According to r²SCAN+rVV10, an atomically thin sheet of VWSe<sub>4</sub> has a vacuum work function of 5.55 eV.
According to DFT-PBEsol, a sheet of PdNb2S6 (+2.4% biaxial strain in its plane) has a vacuum work function of 5.80 eV.
At the DFT-PBEsol level, a sheet of Fe2SbCl (on the lattice of Fe2AsCl) (remark: doubtful) shows a vacuum work function of 4.92 eV.
At the DFT-PBEsol level, an atomically thin sheet of ZrSnSe<sub>4</sub> (uniaxial strain of -2.4% in the sheet plane, transverse to the shortest primitive vector) shows a vacuum work function of 5.88 eV.